DFT results

r²SCAN gives Hf6RuSn2 (P-62m) a σ_abs/V for a small spherical nanoparticle in water at λ = 400–700 nm of 14 μm²/μm³ and a σ_abs/V for a small spherical nanoparticle in water at λ = 700–1350 nm of 5.3 μm²/μm³.

r²SCAN predicts that ScRuPtGa (F-43m, No. 216) has a σ_abs/V for a small spherical nanoparticle in water at λ = 400–700 nm of 12 μm²/μm³ and a σ_abs/V for a small spherical nanoparticle in water at λ = 700–1350 nm of 4.7 μm²/μm³.

r²SCAN predicts that Ce2NiO2Se2 (P-4m2) has a σ_abs/V for a small spherical nanoparticle in water at λ = 400–700 nm of 14 μm²/μm³ and a σ_abs/V for a small spherical nanoparticle in water at λ = 700–1350 nm of 8.8 μm²/μm³.

r²SCAN predicts that NiPd2Sn4 (C2/m) has a σ_abs/V for a small spherical nanoparticle in water at λ = 400–700 nm of 13 μm²/μm³ and a σ_abs/V for a small spherical nanoparticle in water at λ = 700–1350 nm of 3.9 μm²/μm³.

r²SCAN predicts that Hf2IrIn (P4/mmm, No. 123) has a σ_abs/V for a small spherical nanoparticle in water at λ = 400–700 nm of 12 μm²/μm³ and a σ_abs/V for a small spherical nanoparticle in water at λ = 700–1350 nm of 4.4 μm²/μm³.

r²SCAN predicts that ScPdAgGa (F-43m) has a σ_abs/V for a small spherical nanoparticle in water at λ = 400–700 nm of 22 μm²/μm³ and a σ_abs/V for a small spherical nanoparticle in water at λ = 700–1350 nm of 5.5 μm²/μm³.

r²SCAN gives Co4Zn5 (I4/mmm, No. 139) a σ_abs/V for a small spherical nanoparticle in water at λ = 400–700 nm of 16 μm²/μm³ and a σ_abs/V for a small spherical nanoparticle in water at λ = 700–1350 nm of 6.9 μm²/μm³.

r²SCAN gives NbRh3Zn2 (Cmmm, No. 65) a σ_abs/V for a small spherical nanoparticle in water at λ = 400–700 nm of 8.2 μm²/μm³ and a σ_abs/V for a small spherical nanoparticle in water at λ = 700–1350 nm of 4.6 μm²/μm³.

r²SCAN gives ScMgGa3 (Cmcm) a σ_abs/V for a small spherical nanoparticle in water at λ = 400–700 nm of 10 μm²/μm³ and a σ_abs/V for a small spherical nanoparticle in water at λ = 700–1350 nm of 3.8 μm²/μm³.

r²SCAN predicts that MnNiCu2 (P4/mmm) has a σ_abs/V for a small spherical nanoparticle in water at λ = 400–700 nm of 16 μm²/μm³ and a σ_abs/V for a small spherical nanoparticle in water at λ = 700–1350 nm of 4.2 μm²/μm³.

r2SCAN+rVV10 predicts that Sr6IrPt (Amm2, No. 38) has a σ_abs/V for a small spherical nanoparticle in water at λ = 400–700 nm of 34 μm²/μm³ and a σ_abs/V for a small spherical nanoparticle in water at λ = 700–1350 nm of 8.4 μm²/μm³.

r2SCAN+rVV10 predicts that As10Te3 (R-3m) has a σ_abs/V for a small spherical nanoparticle in water at λ = 400–700 nm of 7.0 μm²/μm³ and a σ_abs/V for a small spherical nanoparticle in water at λ = 700–1350 nm of 2.3 μm²/μm³.

r2SCAN+rVV10 predicts that LaRuSb2 (P4/nmm) has a σ_abs/V for a small spherical nanoparticle in water at λ = 400–700 nm of 19 μm²/μm³ and a σ_abs/V for a small spherical nanoparticle in water at λ = 700–1350 nm of 6.7 μm²/μm³.

r²SCAN predicts that LaMnPdSi2 (I-4m2, No. 119) has a σ_abs/V for a small spherical nanoparticle in water at λ = 400–700 nm of 15 μm²/μm³ and a σ_abs/V for a small spherical nanoparticle in water at λ = 700–1350 nm of 6.7 μm²/μm³.

r²SCAN predicts that Y3PdAu2 (P4/mmm, No. 123) has a σ_abs/V for a small spherical nanoparticle in water at λ = 400–700 nm of 33 μm²/μm³ and a σ_abs/V for a small spherical nanoparticle in water at λ = 700–1350 nm of 5.5 μm²/μm³.

r²SCAN gives LaY2Ag4Sn4 (Immm, No. 71) a σ_abs/V for a small spherical nanoparticle in water at λ = 400–700 nm of 12 μm²/μm³ and a σ_abs/V for a small spherical nanoparticle in water at λ = 700–1350 nm of 5.0 μm²/μm³.

r²SCAN predicts that Pd8PTe2 (C2/m, No. 12) has a σ_abs/V for a small spherical nanoparticle in water at λ = 400–700 nm of 18 μm²/μm³ and a σ_abs/V for a small spherical nanoparticle in water at λ = 700–1350 nm of 6.4 μm²/μm³.

r²SCAN predicts that Ti2PS (R3m, No. 160) has a σ_abs/V for a small spherical nanoparticle in water at λ = 400–700 nm of 21 μm²/μm³ and a σ_abs/V for a small spherical nanoparticle in water at λ = 700–1350 nm of 6.2 μm²/μm³.

r²SCAN predicts that PuZn2P2 (P-3m1) has a σ_abs/V for a small spherical nanoparticle in water at λ = 400–700 nm of 7.9 μm²/μm³ and a σ_abs/V for a small spherical nanoparticle in water at λ = 700–1350 nm of 7.4 μm²/μm³.

r²SCAN predicts that LaAgSn2 (Cmcm) has a σ_abs/V for a small spherical nanoparticle in water at λ = 400–700 nm of 15 μm²/μm³ and a σ_abs/V for a small spherical nanoparticle in water at λ = 700–1350 nm of 6.2 μm²/μm³.

r²SCAN predicts that SrCo2P4 (I4/mmm, No. 139) has a σ_abs/V for a small spherical nanoparticle in water at λ = 400–700 nm of 15 μm²/μm³ and a σ_abs/V for a small spherical nanoparticle in water at λ = 700–1350 nm of 9.4 μm²/μm³.

r²SCAN predicts that Ba3In4Ge4 (Immm, No. 71) has a σ_abs/V for a small spherical nanoparticle in water at λ = 400–700 nm of 13 μm²/μm³ and a σ_abs/V for a small spherical nanoparticle in water at λ = 700–1350 nm of 4.3 μm²/μm³.

r²SCAN predicts that CaMg4Au (Pmma, No. 51) has a σ_abs/V for a small spherical nanoparticle in water at λ = 400–700 nm of 16 μm²/μm³ and a σ_abs/V for a small spherical nanoparticle in water at λ = 700–1350 nm of 3.6 μm²/μm³.

r²SCAN gives MoNiGa (Imma) a σ_abs/V for a small spherical nanoparticle in water at λ = 400–700 nm of 12 μm²/μm³ and a σ_abs/V for a small spherical nanoparticle in water at λ = 700–1350 nm of 3.7 μm²/μm³.